DFT results

## (100)-oriented RuNi₈ surface (I4/mmm, No. 139), film thickness 11.2 Å
HSE06 results
remark: doubtful: the cells may be in different spin or electronic states, so their differences needn't come from the stated change
workfunction: 4.2 eV

## Ti₂PS₂ (R3̄m, No. 166), freestanding sheet, 1 layer thick
vdW-DF3-opt2 results
workfunction: 5.8 eV

## (100)-oriented SnSi₄C surface (Imm2, No. 44), film thickness 5.4 Å
r²SCAN results
workfunction: 5.1 eV

## (110)-oriented ordered Ba₀.₅Sr₀.₂₅Ca₀.₂₅ surface (F4̄3m, No. 216), film thickness 6.6 Å
r²SCAN results
workfunction: 2.4 eV

## (0001)-oriented TaIr₃ surface (R3̄m, No. 166), film thickness 17.8 Å
MS1 results
workfunction: 5.4 eV

## (110)-oriented VCo₂Ga₃ surface (P4/mmm, No. 123), film thickness 5.9 Å
r²SCAN results
remark: doubtful
workfunction: 4.6 eV

## RhCo (P4mm), (110) surface, 3.7 Å film
PBEsol results
workfunction: 5.0 eV

## (100)-oriented Ag₄Zn₃ surface (I4/mmm, No. 139), film thickness 7.6 Å
r²SCAN results
workfunction: 4.1 eV

## SrCaAg2, (110) film, about 11 Å thick, with Ba for the outermost Ca
r²SCAN results
workfunction: 2.3 eV

## IrSn₄, (100)-oriented film, about 13 Å thick, with germanium in place of the outermost tin
PBEsol results
workfunction: 4.5 eV

## (100)-oriented Zr₂AuAg surface (I4/mmm, No. 139), film thickness 6.3 Å
HISS results
workfunction: 3.8 eV

## Hf2AsP (R-3m), (10-10) surface, 6.4 Å film
PBEsol results
workfunction: 4.3 eV

## (001)-oriented Zr₃CoBi surface (P2₁/m, No. 11), film thickness 13.9 Å
HSEsol results
workfunction: 3.3 eV

## Ca₂Pd₂In₃, (110)-oriented film, thickness t ≈ 8 Å (ordered-cell indices), Ba substitution at the outermost Ca sites
BEEF-vdW results
workfunction: 2.6 eV

## (100)-oriented LaRuIrB₂ surface (I4̄m2, No. 119), film thickness 7.8 Å
SG4 results
workfunction: 4.0 eV

## (010)-oriented CoNiTe₄ surface (C2/m, No. 12), film thickness 3.8 Å
AM05 results
workfunction: 4.3 eV

## WAu (Pm-3m), (110) surface, 9.0 Å film
r²SCAN results
workfunction: 5.0 eV

## (010)-oriented MnAl₂ surface (Fddd, No. 70), film thickness 7.9 Å
LDA results
workfunction: 4.7 eV

## (100)-oriented Mn₃Ga₂Al surface (Cmmm, No. 65), film thickness 7.6 Å
HISS results
workfunction: 4.2 eV

## (110)-oriented RuNi₃Al₄ surface (P4/mmm, No. 123), film thickness 8.3 Å
PBEsol results
workfunction: 4.8 eV

## (110)-oriented V₂MoAu surface (P4/mmm, No. 123), film thickness 11.0 Å
r²SCAN results
workfunction: 4.7 eV

## (100)-oriented Mg₂Ag₂In surface (P4/mbm, No. 127), film thickness 7.5 Å
mBEEF results
workfunction: 3.9 eV

## (100)-oriented LaCoGeN surface (P4/nmm, No. 129), film thickness 9.6 Å
rev-vdW-DF2 results
workfunction: 3.5 eV

## NiCu3 (Pmmn), (001) surface, 17.2 Å film
r2SCAN+rVV10 results
workfunction: 4.9 eV